DFT-r2SCAN run on V2Pt3Pd [Cmmm], (100) surface, 7.7 Å film finished: calculated band gap = 0.00 eV